Simulation summary

potassium hexachloromanganate(II) (K$_4$MnCl$_6$) in Im-3m, point defect Vac$_{Cl}^{0}$, 44 atoms/cell; r²SCAN+rVV10; calculated widest gap near the Fermi level 2.058 eV; calculated gap between filled and empty levels 0.770 eV
ordered Sn$_{0.125}$Ge$_{0.75}$Si$_{0.125}$ in Pm, point defect As$_{Sn}$, site fraction 1/4; HSE06; calculated widest gap near the Fermi level 0.368 eV; calculated gap between filled and empty levels 0.000 eV